Calculated properties

formula	system	method	remark	result
gaseous Cu(OH)(Me-amd)	name: (N,N'-dimethylacetamidinato)(hydroxo)copper	binary-encounter-Bethe (BEB) theory on G0W0 levels//ωB97X-D3(BJ)	not checked against measurements	total electron-impact ionization cross section at 50 eV 18.3 Å²; total electron-impact ionization cross section at 70 eV 20.0 Å²; total electron-impact ionization cross section at 100 eV 20.2 Å²; total electron-impact ionization cross section at 200 eV 17.3 Å²; total electron-impact ionization cross section at 500 eV 10.9 Å²; total electron-impact ionization cross section at 1000 eV 6.85 Å²
AlN in the zinc blende structure with magnesium occupying 6.25% of the cation sites and compensating vacancies at 2.08% of the nitrogen sites	zero external stress, random alloy modelled by one Al$_{45}$Mg$_3$N$_{47}$ SQS	DFT (LDA)	not checked against measurements	lattice constant a 4.369 Å